With DFT (r2SCAN), we obtain for As incorporated on the O sublattice in yttrium aluminum garnet (YAG) an As local moment for q = +4 (PAW sphere) of 0.34 μ_B and an As local moment for q = 0 (PAW sphere) of 0.35 μ_B. Calculations on a freestanding Hf₀.₅Zr₀.₅O₂ membrane with (101) faces and 5 cation layers, derived from the tetragonal P42/nmc polymorph (indexed on a 3.6 × 3.6 × 5.2 Å cell, Hf and Zr in alternate planes, with 3 HCl taken up on each face per 45 Å² cell) with LDA on r²SCAN+rVV10 geometries (remark: not checked against measurements) yield a total energy of the corresponding bulk phase relative to the bulk m-phase (P21/c) of 84.7 meV per cation. With r²SCAN + transition-state theory with a kT/h prefactor, we obtain for a Si dangling bond (backed by two N and one O) near the interface of SiO2 on Si3N4 (0.7 Å into the amorphous Si3N4 from interface 2, total charge 0, reaction: Si-H → bare Si + H on a nearby anion) (remark: one path at one site in one model; more than one step, with one saddle converged; not checked against measurements) a log10 of the ZPE-corrected forward rate constant in s⁻¹ at 125 °C of -15.6, a log10 of the ZPE-corrected forward rate constant in s⁻¹ at 400 °C of -3.7, a base-10 logarithm of the reverse rate constant (s⁻¹) including zero-point energy at 125 °C of -6.6 and a base-10 logarithm of the reverse rate constant (s⁻¹) including zero-point energy at 400 °C of 1.6. Calculations on tricarbonyl(1,3-cyclohexadiene)ruthenium adsorbed on a full inhibitor layer of acetylacetone (enol) (bound by Hacac → C5H7O2* + ½ H2; 2.5 per nm²), less one molecule per cell, on clean (0001) facet of Ru (1.57 nm² cell, gas at 10 Pa) with transition-state theory on optB88-vdW//r²SCAN+rVV10 (remark: not checked against measurements; with estimated vibrations) yield a log10 of the equilibrium fractional coverage of the molecular (non-dissociated) precursor state at 250 °C, ignoring its reactions of 0.0. Calculations on the first transition state in the aqueous cleavage of the Si-Si bond of SiF-Si across the dimer of a nine-atom cage cut from Si(100) and capped with H (a cluster model of silicon) by water (3 further explicit waters, in pure water, direct path with no adduct; at this point: Si-O forms, Si-Si breaks and H transfer) with ωB97M-V/SMD//B3LYP-D4 yield a Si-Si WBO (bond to leaving group) of 0.13, an IAO partial charge of the central Si of 1.08 e, an IAO partial charge of the leaving silicon atom of -0.43 e and a Wiberg index for the partially formed Si-O bond of 0.71. With RPBE on rescaled rev-vdW-DF2 geometries, we obtain for Cl_Si in NiSi₂(111) (Si termination, depth 4.6 Å) (remark: the same calculation in rev-vdW-DF2 missed its lab check on pure metals) a formation energy of substitutional Cl on the Si site relative to HCl(g) − 1/2 H₂(g) and Si(s) of 3.46 eV. With HSE06 (relaxed in HSE06), we obtain for hydrogen interstitial (H_i) in amorphous In₂O₃ (remark: a learned potential made the glass; probably too shallow; leaves out levels buried in the valence band) a standard deviation over sites of the occupied Kohn-Sham level of H, charge -1 of 0.15 eV. With r²SCAN-D4/SMD//B3LYP-D4, we obtain for the wet-etch reaction in which liquid water breaks the Si-Si bond of silicon modeled as a SiH₂F-SiH₃ cluster (3 further explicit waters, in pure water, associative path) (remark: this method missed its lab check; in ωB97M-V/SMD it lies below a neighboring minimum, so is no barrier from that side) a relative Gibbs free energy of TS1 (Si-O bond forming and 2 H transfers, 25 °C, separated reactants set to zero) of 48.4 kJ mol⁻¹. With B3LYP-D4/C-PCM with 12 explicit outer waters, we obtain for the [Bi(C₂O₄)(H₂O)₆]⁺ cation in water (square antiprismatic, singlet, ligand bound by 2 carboxyl O; ligand, in any protonation state: oxalate) an average bond distance between Bi and the carboxyl O of the ligand of 2.353 Å, a d_avg(Bi–OH₂) of 2.602 Å, a no. of H-bonds donated to outer H₂O of 12 and a number of HOH···solute hydrogen bonds from the outer waters of 6. With rev-vdW-DF2//r²SCAN+rVV10, we obtain for the etch step *NH + HBr(g) → Br (on 1 Ti) + *NH-H (HBr splitting its H-Br bond; once the site has reacted with 1 HBr) on bare TiN(100) (1.16 nm² cell) (remark: not checked against measurements) a pre-reaction adsorption energy, negative for a bound state of -0.65 eV and an energy change from the separated reactants to the product of -0.55 eV. With HSE06 ΔSCF on r²SCAN+rVV10 geometries, we obtain for a surface F atom (bonded to Hf of the adsorbate; accepting an H bond from N; 0.6 Å above the adsorbate-free surface's top heavy atom) beside reacted Hf(OMe)4 (turned into C4H12FHfO4 (with F from the slab, on Si)) on β-Si3N4(0001) with 6.0 F and 6.0 NH per nm² (coverage 0.67 per nm²) (remark: its lab check passed, but had no case like this; other products may be lower) a F 1s binding energy (referenced to the vacuum level of the adsorbate-free surface, calibrated to one measured line) of 689.29 eV. With optB88-vdW//rev-vdW-DF2, we obtain for the reaction Mo(OH)Cl₄* + H* → MoCl₄* + H₂O* on the Mo(110) surface (remark: the same calculation in rev-vdW-DF2 missed its lab check; only an estimate, as no saddle converged) a transition-state energy relative to the separately adsorbed reactants of 0.91 eV.